Compound, Symmetry, System, Theory, Remark, Result
intermediate formed when Pt(CH₂CHCH₂)₂ undergoes gas-phase ligand exchange with BH₃ to yield PtH(CH₂CHCH₂) and BH₂CH₂CHCH₂, -, "singlet, with both the old and the new bonds", ωB97M-V//ωB97X-D3(BJ), not checked against measurements, ΔH_298 with respect to the isolated reactants -108.3 kJ/mol
interstitial boron near the Si₄O₅N₂/Si(001) heterointerface, -, "0.5 Å into the amorphous Si4O5N2 from interface 2, bonded to 1 O + 2 Si at charge +1, bonded to 1 N + 1 O + 1 Si at charge -1", DFT-HSE06, one site in one model; a metastable level; includes a wider rearrangement of the stack; this method missed its lab check; includes rebonding, "vertical transition level relative to the Si valence band maximum, q = -1 → 0 0.01 eV; lattice relaxation energy following the vertical -1 → 0 transition 0.94 eV; configuration-coordinate difference ΔQ between the 0 and -1 charge states 5.8 amu^½ Å"
normal Ge–Ge bond carrying an added N atom close to the Ge(001)/GeO₂ interface, -, 1.1 Å into the Ge from interface 1, HISS, one site in one model; not checked against measurements, "Eb(N) at constant q = 0 (vs. free N atom, Eb > 0 means bound) 3.09 eV"
monoclinic HfO2, P21/c, "Sc on Hf's site next to interstitial H, charge +1, spin 1/2, about C1 symmetry, nucleus: O with 3 Hf at 2.02 to 2.21 Å, 2.74 Å from the atom with the most spin", PBEsol on HSE06 geometries, -, ¹⁷O A_iso -6.31 MHz; ¹⁷O anisotropic HFCC A_aniso (A∥ = A_iso + 2A_aniso) -11.8 MHz; ¹⁷O quadrupolar coupling constant CQ -0.94 MHz; Voronoi atomic spin population ρ 0.075 electrons
cubic BAs, F-43m, "Cr on B's site, in its lowest form at each charge", DFT-r2SCAN, not checked against measurements, minimum principal component of the elastic dipole tensor for q = 0 (positive = expansive) 9.4 eV; middle principal value of the elastic dipole tensor Pij at q = 0 (positive = expands the crystal) 10.4 eV; largest eigenvalue of the defect force-dipole tensor at charge 0 (positive when the defect expands the lattice) 22.0 eV
the reaction MoCl5* + SiI3* → MoCl4* + SiClI3* on Si-terminated Mo5Si3(110), -, -, r²SCAN+rVV10//rev-vdW-DF2, the same calculation in rev-vdW-DF2 missed its lab check; the saddle has no imaginary mode on a rigid slab; further bonds break past the saddle, activation energy relative to the separately adsorbed reactants 0.83 eV
amorphous indium gallium zinc oxide with an atomic ratio of In:Ga:Zn = 4:2:3, -, "O atom (bonded to 2 In and 1 Zn; 3.70 Å from the defect) at an O vacancy (charge +2; the missing O was bonded to 4 In; nearest metals In at 2.3 Å, In at 2.5 Å, In at 2.6 Å, Zn at 3.2 Å and In at 3.4 Å)", DFT-r2SCAN, such values missed their lab check; a learned potential made the glass, ¹⁷O quadrupole coupling constant (C_Q) 4.99 MHz; electric-field-gradient (EFG) asymmetry η 0.33
Ni₂Al₃, #164, "rhenium-on-aluminum substitution (Re_Al), the lowest of the inequivalent sites, rich limits set by the pure elements or spontaneous vacancies, ignoring other compounds", RPBE on r²SCAN geometries, not checked against measurements, "defect formation energy of dissolved Re, Ni-rich chemical potentials, bulk Re reference 1.47 eV; defect formation energy of dissolved Re, Al-rich chemical potentials, bulk Re reference 2.46 eV"
amorphous Al2O3 with 7.2 OH per nm², -, "C atom (in C2H6In; bonded to 3 H and In; C-In 2.14 Å) of the adsorbed product of the step O-H* + InMe3 → O-InMe2* + CH4, coverage 0.90 per nm²", r²SCAN+rVV10, "one small patch, and a learned potential made the glass; the surface is metastable, as it has a lower form; the product may have lower forms", carbon–hydrogen bond length 1.09 Å; Δz above the uppermost heavy atom of the adsorbate-free surface 0.2 Å
polar orthorhombic (Pca21) HfO₂ with La on 6.25% of the cation sites and compensating vacancies on 1.56% of the O sites, -, "(111) film at -3% biaxial strain, one quasi-random Hf30La2O63 cell, lowest unconstrained path found for polarization reversal in 32 formula units", HSE06 on r²SCAN+rVV10 geometries, not checked against measurements, polarization reversal barrier 27.5 meV per formula unit
alpha-quartz GeO2, P3121, "vacancy of O next to interstitial H, charge -1, C2 symmetry, local vibrational mode: the 2nd highest of 4, a bend or wag of H across its bond to O", PBEsol at r²SCAN's lattice, the structure may be metastable in r2SCAN, harmonic wavenumber ν̃ 1022 cm⁻¹
hydroxyl-covered β-Ga₂O₃(010) slab with 5.8 terminal and 5.8 bridging OH per nm² of surface, -, "surface O atom (bonded to 2 H and Ga; donating an H bond to O; 0.1 Å below the adsorbate-free surface's top heavy atom) beside reacted acetylacetone (enol) (split into C5H7O2 (on Ga) and H (on O)), coverage 0.73 per nm²", r²SCAN ΔSCF on r²SCAN+rVV10 geometries, "its lab check passed, but had no case like this; other products may be lower", BE(O 1s) relative to E_vac of the surface prior to adsorption (single-line experimental calibration) 538.74 eV; oxygen 1s core-electron binding energy shift (ΔCEBE) from the same level in the substrate 3.01 eV; initial-state contribution to the O 1s core-level shift relative to the substrate peak 1.69 eV; O 1s core-level shift from the substrate line (final-state part only) 1.32 eV
ordered Hf₀.₅Zr₀.₅O₂, #7, "complex formed by a carbon-on-oxygen substitution and an yttrium-on-hafnium substitution (C_O–Y_Hf), polar orthorhombic phase, Hf and Zr in alternate (001) planes, charge 0, spin 1/2, on the O site with 2 Hf and 2 Zr at a mean 2.19 Å, about C1 symmetry, nucleus: Zr with 7 O at 1.99 to 2.28 Å, 4.54 Å from the atom with the most spin", PBEsol on HSE06 geometries, this charge is never the stable one, Voronoi atomic spin population ρ 0.006 electrons
HCO on Ru(0001) precovered with C10H14 (p-cymene) at 0.6 per nm², -, "1.59 nm² cell, cymene: p-cymene", RPBE//rev-vdW-DF2, the same calculation in rev-vdW-DF2 missed its lab check on clean surfaces; an adsorbed state may be short-lived; the clean surface's cell may differ in width, ΔE_ads relative to the clean surface (positive = weaker adsorption) -0.02 eV
the gas-phase protolysis Pt(CH3O)F5 + CH3OH → Pt(CH3O)2F4 + HF, -, -, PW6B95-D3(BJ)//ωB97X-D3(BJ), "the same calculation in ωB97M-V missed its lab check on activation energies; a species has a lower, rearranged form; one step's saddle wasn't found in DFT; strong spin-orbit coupling is left out", H(TS) − H(separated reactants) at 298 K for triplet step 2 of 2 -1.1 kJ/mol
(101) surface of α-cristobalite SiO₂ with 4.9 Q³ silanols/nm², -, "band of the O-H stretch of weakly hydrogen-bonded OH bonded to Si (the lower in wavenumber of 2 such; one mode per cell) at the reacting site after the step O-H* + BCl3 → O-BCl2* + HCl, 1.6 nm² cell", r²SCAN+rVV10, the product may have lower forms, ⟨d⟩ of the stretching bonds 0.967 Å; longitudinal Cartesian force constant between the bonded atoms 46.7 eV/Å²; hydrogen-to-chlorine distance in the hydrogen bond 2.37 Å
"hydroxylated rutile SnO2(110), with 4.7 terminal OH and 4.7 bridging OH per nm²", -, "reaction O-H* + Sn(iPr)(NMe2)3 → O-Sn(iPr)(NMe2)2* + HNMe2 (first ligand exchange), 1.29 nm² cell", rev-vdW-DF2//r²SCAN+rVV10, r2SCAN+rVV10 missed its lab check on barriers; a barrierless path may exist; a lower path may exist; other bonds change too; sensitive to the slab's thickness, reverse barrier from the adsorbed products 0.47 eV; effective energy barrier including the desorption step (largest climb from any state to any later state) 0.49 eV
tellurium-doped Si₃Ge (P-4m2) containing 3.8×10²⁰ cm⁻³ of substitutional Te_Ge (3.12% of that sublattice), -, "ordered alloy, periodic array of neutral dopants, at the undoped r2SCAN lattice, no spin-orbit coupling", TASK on r²SCAN geometries, not checked against measurements, "EF − EC (rigid-band approximation, undoped host at the same electron concentration) 0.456 eV; Fermi-level density of states N(EF) for the same number of electrons in rigid host bands 4e+21 per eV per cm³"
zirconium mononitride, #225, "hafnium diffusion via vacancies, on Zr's site, paired with a vacancy of Zr", RPBE on r²SCAN geometries, not checked against measurements; activation energies built on it missed their lab check, "Em (3D) 4.24 eV; E_saddle,max (solute hops) − E_min (solute–vacancy pair) 4.24 eV"
Al, Fm-3m, "Si-H pair (Si on Al's site and interstitial H), 108-site supercell, 4.36 Å apart, sharing 1 host neighbour, H beside 4 Al", PBEsol on rescaled r²SCAN geometries, not checked against measurements, pair binding energy (positive when binding is favorable) 0.006 eV
otherwise unpassivated InSb(110) surface, -, "reaction C(CH3)3* → H* + CH2C(CH3)2(g) (β-hydride elimination; the group's β H atom goes to the In atom that bore the alkyl) at two bonded surface atoms (In-C(CH3)3 and bare Sb), 1.80 nm² cell", r²SCAN+rVV10, -, "ZPE correction to the reaction energy, with separated products as the final state -0.16 eV"
"uncovered, distorted (100) face of TaN in its cubic phase", -, "F atom (bonded to Si, and to Ta of the surface; one of 3 alike) of intact adsorbed SiF4, coverage 0.65 per nm²", r²SCAN ΔSCF on r²SCAN+rVV10 geometries, "its lab check passed, but had no case like this; the thin slab distorts; the surface is metastable, as it has a lower form; partly dissociated, with a bond stretched by over 18%; the slab is probably too thin, so it may be 0.4 eV off", "F 1s BE (vs. EF, one-point calibration to experiment) 685.88 eV"
non-crystalline InGaZnO₄ bearing 6.9 surface OH groups per nm², -, "reaction O-ZnMe* + H2O → O-Zn(OH)* + CH4 (co-reactant's ligand exchange; following O-H* + ZnMe2 → O-ZnMe* + CH4; the grafted Zn is bonded to two O of the surface), 1.16 nm² cell", rev-vdW-DF2//r²SCAN+rVV10, r2SCAN+rVV10 missed its lab check on barriers; a lower path may exist; one patch of a glass that a learned potential made; the barrier may be largely the molecule's release from another site, forward barrier from the adsorbed state 1.43 eV; barrier height measured from the separated reactants 0.57 eV; reverse barrier from the adsorbed products 0.92 eV
water-induced Ge–Ge bond scission in the GeH₂(GeH₃)-GeH₃ cluster model of germanium in aqueous solution, -, "no further explicit waters, etchant at 1 mol/L, direct path with no adduct", ωB97M-V/SMD//B3LYP-D4, this method missed its lab check, "G(reactant complex) − G(separated reactants) at 25 °C 11.3 kJ/mol; relative free energy of the transition state with respect to the separated reactants, Ge-O forms, Ge-Ge breaks and H transfers, 25 °C 197.8 kJ/mol; free energy of the product complex with respect to the isolated reactants at 25 °C 31.2 kJ/mol"
amorphous indium gallium zinc oxide with an atomic ratio of In:Ga:Zn = 5:1:6, -, "In atom (bonded to 5 O; to 4 O without the defect; 2.82 Å from the defect) at interstitial H (charge -1; as a hydroxyl; nearest metals Zn at 2.5 Å, Zn at 2.6 Å, Ga at 2.7 Å, In at 2.7 Å and In at 2.8 Å)", HSE06 on r²SCAN geometries, "such values missed their lab check, which had only other elements; a learned potential made the glass; it may ionize in a larger cell; metals trap two of the electrons, and in HSE06 such forms are almost never as stable as charge +1; includes a lasting rearrangement of the glass", nuclear quadrupole interaction constant C_Q(¹¹⁵In) 142 MHz
amorphous indium gallium zinc oxide with an atomic ratio of In:Ga:Zn = 2:1:1, -, "O atom (bonded to 3 In and 1 Ga at 1.88 to 2.23 Å), defect-free, quenched sample 8", DFT-r2SCAN, such values missed their lab check; a learned potential made the glass, ¹⁷O quadrupole coupling constant (C_Q) 1.53 MHz; electric-field-gradient (EFG) asymmetry η 0.39
"SnSSe-on-SnS₂ bilayer, AbC AbC stacked, with the SnSSe layer ordered Se-Sn-S upward", -, "sites lettered from the bottom, anions in capitals, strained to a common lattice", r²SCAN+rVV10, not checked against measurements, calculated band gap 1.08 eV
reactant complex of the gas-phase oxygen transfer MoCp(CO)(NO) + N2O → MoOCp(CO)(NO) + N2, -, singlet, r²SCAN-D4//ωB97X-D3(BJ) (ωB97X-V for some structures), not checked against measurements, ΔH_298 with respect to the isolated reactants -118.9 kJ/mol
elementary step CH₃N(CH₂)CH₂CH₂N(CH₃)CH₃* + * → CH₃N(CH₃)CH₂CH₂NCH₃* + CH₂* on Al-terminated NiAl(100), -, -, harmonic transition-state theory on optB88-vdW//rev-vdW-DF2, the same calculation in rev-vdW-DF2 missed its lab check on barriers; the program warned about an electronic state, "log10 of the forward rate constant in s⁻¹ at 200 °C 5.2; log10 of the forward rate constant in s⁻¹ at 300 °C 6.8; log10 of the forward rate constant in s⁻¹ at 400 °C 7.9; 300 °C reverse rate constant per site at unit coverages, log10(k/s⁻¹) -4.6"
"first Si-O hydrolysis transition state (SiO₂ cluster model Si(OSiH₃)(OH)₂-OSiH₃, aqueous)", -, "no further explicit waters, etchant at 1 mol/L, associative path; at this point: Si-O forms", B3LYP-D4/C-PCM, -, internuclear distance of the scissile Si–O bond to the leaving group 1.691 Å; imaginary frequency magnitude 89 cm⁻¹; bond-forming Si–O distance 1.981 Å; angle of the bond being formed to the leaving-group bond 81 °
the reaction C2H5* → CH3CH* + H* on Al/Cu-terminated η2-CuAl(001) (axes b < c < a), -, -, r²SCAN+rVV10//rev-vdW-DF2, not checked against measurements, ΔEr (each adsorbed species calculated separately) 0.73 eV
zinc blende gallium(III) phosphide, #216, "complex formed by a nitrogen-on-phosphorus substitution and a phosphorus vacancy (N_P–V_P), charge +3, atom: P with 4 Ga at 2.34 to 2.41 Å, 3.8 Å from the defect", HSE06 ΔSCF on r²SCAN geometries, "such values missed their lab check, which had only other elements; one k-point can split like atoms by about 0.3 eV", P 2p core-level shift relative to the perfect crystal 0.98 eV